DFT-r2SCAN predicts that oxygen vacancy (V_O) in amorphous gallium zinc oxide with Ga:Zn = 5:1 (174-atom sample no. 4) (remark: a learned potential made the glass; not checked against measurements; corrected for the glass's own relaxation) has a long-range migration barrier from the lowest-energy site, charge state +2 of 1.59 eV. HSE06 (relaxed in HSE06) gives hydrogen interstitial defect in a-In-Hf-O, In/Hf = 5/1 (155-atom sample no. 1) (remark: a learned potential made the glass; the activation energy is too high, to judge by measurements on In-Ga-Zn oxides) a long-range migration barrier from the lowest-energy site, charge state +1 of 1.44 eV.